tetragonal Sc2RuSi2 (#127), Mössbauer hyperfine parameters of 99Ru | r2SCAN | isomer shift against Ru metal (Ru): -0.29 mm/s | quadrupole coupling (Ru): 0.63 mm/s | field gradient Vzz (Ru): 8.11 ×10²¹ V/m² | field gradient's asymmetry (Ru): 0.00